Calculated properties

compound; symmetry; case; theory; result
tetragonal sodium aluminum sulfide (NaAlS2); I-42d; in the AgAlS2 lattice; MS0; theoretical E_g^dir 4.821 eV
MgCd4S4Te; R3m; -1.2% uniaxial strain along [0001]; HISS; "theoretical E_g^dir 1.276 eV; ΔE vs. the undeformed cell 0.836 meV/atom; σ (uniaxial, tension positive) -0.836 GPa"
orthorhombic Pb2CdS2Se; Imm2; +2.25% shear deformation between [001] and [100]; DD-r2SCANH+SOC; theoretical E_g^dir 1.074 eV
Bi2WO6; Aea2; +2% biaxial strain in the (100) plane, other dimensions held; DFT-HSE06; "theoretical E_g^dir 3.803 eV; ΔE vs. the undeformed cell 4.222 meV/atom; average in-plane stress (σ_xx + σ_yy)/2 (tensile > 0) 2.364 GPa"